First-principles data

formula  space group  case  functional  remark  result
amorphous InGaZnO₄ cooled from the melt at 3 K/ps  -  O atom (neighbours Ga at 1.89 Å (which has 5 O), In at 2.17 Å (6 O), In at 2.24 Å (6 O), In at 2.36 Å (6 O)), defect-free, quenched sample 4, 1 eV broadening, energy scale calibrated to ZnO's measured peak  LAK with a full core hole on r²SCAN geometries  such values missed their lab check; a learned potential made the glass  O K-edge absorption onset at a cross section of 0.25 Mb 532.05 eV; O K-edge XAS centroid (528–548 eV) 538.27 eV; E_peak (O K-edge XAS, peak 1 of 3) 533.5 eV; position of the 2nd of 3 oxygen K-edge absorption peaks 537.5 eV; oxygen K-edge NEXAFS peak position (3rd peak out of 3) 538.7 eV
[Al(C₂H₃O₂)(OH)(H₂O)₄]⁺(aq)  -  octahedral, singlet, ligand bound by 1 carboxyl O; ligand, in any protonation state: acetate  B3LYP-D4/C-PCM with 12 explicit outer waters  -  mean coordination bond length ⟨Al–O(carboxyl)⟩ 1.892 angstrom; average Al–O distance to the hydroxo ligands 1.837 angstrom; mean Al–O(aqua) distance 1.942 angstrom; number of H-bonds donated to outer-shell waters 7; no. of H-bonds accepted from outer H₂O 3
isolated Mn⁰–Ga⁰ atom pair  -  lowest electronic state found, head-on collision, by centre-of-mass energy  scalar-relativistic MP2  not checked against measurements; less sure, as one determinant describes the pair poorly  distance of closest approach at 30 eV 1.245 angstrom
orthorhombic Si₂CN₄  #41  interstitial Mg atom  DD-RSH-CAM  this charge state isn't settled  nearest-neighbour Mg–N distance, charge state -1 2.07 angstrom; nearest-neighbour Mg–N distance, charge state -2 2.03 angstrom; nearest-neighbour Mg–N distance, charge state -4 2.20 angstrom
reaction CHCHCH(O)CHCCC* + O* → CCHCH(O)CHCCC* + OH* on the Ru(101̄1) surface  -  -  rev-vdW-DF2  this method missed its lab check; a much lower path may exist  barrier height from the separately adsorbed reactants 1.67 eV
cubic GaAs  #216  Fe_Ga substitutional defect at a 90° Shockley partial with As core, Burgers vector 1/6⟨112⟩, line along ⟨110⟩, glide plane (111), core structure: glide set, with the double-period reconstruction, one defect per 16.0 Å of line  DFT-r2SCAN  this method missed its lab check in Si; includes the potential of a charged line, which depends on the cell  binding energy to the dislocation in charge state -1 (positive = attractive) 0.75 eV
gas-phase reaction AlH2(OiPr) → AlH2(OH) + propene  -  -  transition-state theory on CCSD(T)//PBE0-D3(BJ)  not checked against measurements  log10 k_uni (s⁻¹) in the high-pressure limit at 200 °C -15.7; log10 k_uni (s⁻¹) in the high-pressure limit at 300 °C -10.5; log10 k_uni (s⁻¹) in the high-pressure limit at 400 °C -6.8
ZrO₂ in the tetragonal P42/nmc structure with Er replacing 18.8% of the cations, charge-balanced by vacancies on 4.69% of the O sites  -  stress-free, one quasi-random Zr26Er6O61 cell  DFT-PBEsol  the same calculation in r2SCAN+rVV10 missed its lab check; the tetragonal cell is distorted, and is tetragonal only on average; nearer to cubic than to tetragonal  orientationally averaged static dielectric constant, clamped cell 35.1; smallest principal component of the clamped static dielectric tensor 32.7; second-largest principal static permittivity at constant strain 35.3; highest principal static k value at fixed strain 37.3